Crystal; Symmetry; System; Method; Remark; Result
Rh3IrGe4 (rhodium iridium germanide); Pm, no. 6; neutral rhodium on the germanium site (site 4 of 4), 32-atom host supercell, chemical potentials taken from the elemental phases; r²SCAN; -; ΔE_f 2.7 eV
LaRhSn2; Cmcm; (100) surface, 4.5 Å film; SevenNet-l3i5 (machine-learned potential); -; specific surface energy 0.7 J/m^2
BaSr3Pd2Au intermetallic; R3m, no. 160; -; PET-OMAD-S (machine-learned potential); -; "VRH shear modulus G 14.90 GPa; aggregate Young's modulus Y (VRH) 38.50 GPa; frequency of the highest optical mode at Γ in the computed cell 127.4 cm-1; mixing energy relative to Sr4Pd2Au and Ba4Pd2Au in the R-3m structure -1.264 meV atom⁻¹; polycrystalline Poisson's ratio ν (Hill average) 0.292; aggregate compressional wave velocity V_P 2.808 km/s"
Hf2ZrNi; Pnma; (100) surface, 8.8 Å film; PET-OMat-S (machine-learned potential); -; specific surface energy 1.7 J/m^2
PdAuSnSb (palladium gold tin antimonide); P3m1, no. 156; (11-20) facet, 4.2 Å thick; DFT-LDA; -; electronic density of states near the Fermi level (within about 0.2 eV) 0.511 states/eV per atom
TaNb2C3 (tantalum niobium carbide); C2/m, no. 12; silicon incorporated on the carbon sublattice (site 1 of 2), 1 out of 18; r2SCAN+rVV10; -; ΔE_sub 3.5 eV
Sn2S3Te; P1; neutral Te vacancy (site 2 of 2), 24-atom cell, from the pure elements; r2SCAN+rVV10; doubtful: it includes the strain energy of another functional's geometry; ΔE_f 0.7 eV
Cd5ZnS4Se2; Pmm2, no. 25; neutral zinc on the cadmium site (next to 3 S and 1 Se), supercell of 24 atoms; BEEF-vdW; -; "computed widest DOS gap near the Fermi level E_F 0.962 eV; computed energy gap between occupied and unoccupied states 0.962 eV"
ZrNbMn2; Fm-3m; (110) surface, 8.7 Å film; HSE; -; work function φ 4.0 eV
IrAl2 intermetallic; Cmcm, no. 63; (001) facet, 17.8 Å thick; GGA-PBEsol; -; work function φ 4.3 eV
NbPt12Al3 intermetallic; P4/mmm, no. 123; neutral vacancy on the aluminum sublattice (site 1 of 2), supercell of 32 atoms; v2-sregTM; -; electronic density of states near the Fermi level (within about 0.4 eV) 0.566 states/eV per atom
IrRhP4; Pc; -; DFT-LDA; -; volume per atom 15 Å^3/atom